Task: estimate the HSE06 on r²SCAN+rVV10 geometries result for an unsupported (001) slab of rutile TiO₂ (space group P42/mnm) containing 3 cation layers (bare surfaces, constrained to its original symmetry) (remark: this method missed its lab check; keeps its phase only while its symmetry is held; the k-mesh can miss a band edge).
Answer: mean bulk-based ionization potential (IP) of the top and bottom surfaces 6.53 eV

Task: estimate the r²SCAN+rVV10 result for an unsupported (011) nanosheet comprising 8 cationic layers of orthorhombic Pca21-ZrO₂ (polar along c, each face carrying 3 NH₃ per 38 Å² surface cell) (remark: the same calculation in HSE06 missed its lab check; it may have no barrier to the lower form; some molecules are loosely bound and turn easily; sensitive to the arrangement of H; only metastable; the k-mesh can miss a band edge).
Answer: bulk-referenced ionization potential of the positively polarized surface 4.88 eV and ionization energy from the bulk VBM at the negative polar surface 5.71 eV

Task: estimate the r²SCAN+rVV10 result for an isolated slab with 8 metal-atom layers built from bulk P21/c Hf₀.₅Zr₀.₅O₂ in the (-101) orientation (plane-by-plane Hf/Zr alternation, 1 × (3 O exchanged for 2 N) per surface, cell area 35 Å²) (remark: the same calculation in HSE06 missed its lab check; the k-mesh can miss a band edge).
Answer: mean bulk-based ionization potential (IP) of the top and bottom surfaces 6.97 eV

Task: estimate the HSE06 on r²SCAN+rVV10 geometries result for a free-standing (210) film of 3 cation layers cut from antipolar orthorhombic (Pbca) HfO2 (indexed on a 10.0 × 5.2 × 5.0 Å cell, bare) (remark: not checked against measurements; it may have no barrier to the lower form; only metastable; the k-mesh can miss a band edge).
Answer: higher of the two faces' vacuum levels minus the valence band edge energy 5.91 eV, ionisation potential referenced to the lower of the two faces' vacuum levels 5.89 eV, depth of the conduction band minimum below the higher of the two surface vacuum levels 1.75 eV, electron affinity (E_vac − EC), lower-E_vac surface 1.73 eV and calculated band-gap energy (counting any surface states) 4.16 eV